DFT results

Formula	Symmetry	Case	Theory	Remark	Result
rhombohedral Pd3Au3Ag3InSn5	#146	-	GGA-PBEsol	-	density of states within about 0.4 eV of the Fermi level 0.295 states/eV per atom
tetragonal ordered TiIn0.8Ga0.2	#123	-	SevenNet-0 (machine-learned potential)	-	elastic constant C44 40.18 GPa; Poisson's ratio (Hill average) 0.408; longitudinal speed of sound in a polycrystal 4.312 km/s; transverse speed of sound in a polycrystal 1.702 km/s; elastic Debye temperature 217.4 K
monoclinic Ba3Zn2P4(010) slab	#12	6.5-Å-thick slab	GGA-PBEsol	doubtful: the cells may differ in a second way, such as a distortion that only some of them made, so their differences needn't come from the stated change	electron affinity 2.83 eV
La3Pt8Zn	Cm	neutral La vacancy (next to 1 La, 12 Pt and 3 Zn), 36-atom cell, from the pure elements	HSE06	doubtful: it includes the strain energy of another functional's geometry	formation energy 2.53 eV